DFT results

Task: estimate the DFT (PBEsol) result for the band of the Si-H stretch of SiH bonded to three Si (mixed with the As-H stretch of AsH2 bonded to Ge; 2 modes per cell) at the reacting site after the step AsH3(g) → AsH2* + H* (at two bonded surface atoms (bare Ge and bare Ge)) on otherwise H-covered Si(110) (1.3 nm² cell) (remark: the product may have lower forms).
Answer: average bond length for the stretching mode 1.507 Å

Task: estimate the HISS result for the F-for-O substitution in amorphous In-Ga oxide with 1 In to every 2 Ga (on a threefold O site with Ga neighbors at 1.87, 1.88 and 2.04 Å in the pristine host, Fermi energy at the conduction band edge, with respect to ½F₂ and ½O₂) (remark: a learned potential made the glass; not checked against measurements; one site in one model; includes a lasting rearrangement of the glass).
Answer: E^f (q = +1) 0.14 eV

Task: estimate the DFT (r2SCAN) result for a Ga atom (neighbours O at 1.83, 1.88 and 1.88 Å; H at 1.58 Å; nearest metal Zn at 2.99 Å; 1.58 Å from the defect) at interstitial H (charge -1; as H on metal; nearest metals Ga at 1.6 Å, Ga at 2.1 Å, In at 3.1 Å, Ga at 3.3 Å and Ga at 3.4 Å) in amorphous 1:4:1 indium-gallium-zinc oxide (remark: such values missed their lab check; a learned potential made the glass; usually not the lowest form at this charge; includes a lasting rearrangement of the glass).
Answer: ⁷¹Ga C_Q 20.8 MHz and EFG asymmetry parameter η 0.21

Task: estimate the HSE06-D3(BJ)//r²SCAN+rVV10 result for the reaction Hf(OiPr)3* + Cl* → Hf vacancy + HfCl(OiPr)3(g) at a top Hf atom (originally bonded to 4 O and 3 Cl) on surface-chlorinated monoclinic HfO₂(-111) (Cl coverage: 9.2 atoms/nm²) (lateral cell area of 1.31 nm²) (remark: not checked against measurements; includes the strain of a crowded layer; may include a rearrangement of the surface).
Answer: etch product desorption energy 2.74 eV

Task: estimate the r²SCAN on HSE06 geometries result for the Sc-Ca pair (ScGa–CaGa) in gallium nitride (GaN) (charge 0, spin 1/2, about C1 symmetry, nucleus: Ga with 4 N at 1.92 to 1.96 Å, 1.96 Å from the atom with the most spin, the lower in isotropic coupling's size of 2 such) (remark: the isotropic part lacks core polarization; in a test radical the isotropic part was over 25% off the all-electron value).
Answer: A_iso(⁶⁹Ga) -88.7 MHz and ⁶⁹Ga anisotropic hyperfine parameter b (A∥ = a + 2b) 2.09 MHz

Q: What does DFT (PBEsol) give for the band of the Si-O stretch of OH bonded to Si (mixed with the motion of the slab's own bonds; the highest in wavenumber of 3 such; one mode per cell) at the reacting site after the step O-H* + SiPh(OMe)3 → O-SiPh(OMe)2* + MeOH on α-cristobalite SiO₂(101) surface with 4.9 single silanol groups per nm² (lateral cell size 1.6 nm²) (remark: such values missed their lab check in r2SCAN+rVV10; another conformer than in r2SCAN+rVV10; the product may have lower forms)?
A: The harmonic frequency ω is 1004 cm-1.

Task: estimate the r²SCAN ΔSCF on HSE06 geometries result for a Si atom (bonded to 1 H at 1.74 Å and 4 C at 1.90 to 1.98 Å; bonded to the added H; 3.2 Å into the 4H-SiC from the interface at the Si face (0001) of 4H-SiC) at interstitial H (charge -1; 2.5 Å into the 4H-SiC from the interface at the Si face (0001) of 4H-SiC) in a stack of nitrided SiO₂/4H-SiC (polar faces) (remark: atoms' shifts narrowly missed their lab check; one small model of the interface; the frozen core made Si's shifts 12% too large in test molecules).
Answer: Si 2p core-level shift relative to the mean binding energy inside defect-free 4H-SiC -0.46 eV

Q: What does DFT (r2SCAN) give for diffusion of the interstitial F along the (114)[1-10] symmetric tilt grain boundary in C11b MoSi2 (remark: not checked against measurements; some host atoms leave their sites in the lowest form)?
A: The ΔEm ([1-10]) is 2.02 eV, the ΔEm ([22-1]) is 2.02 eV, the lowest-direction migration energy relative to bulk is 1.55 eV and the migration barrier in the easiest direction minus the bulk's, plus the segregation energy is -1.72 eV.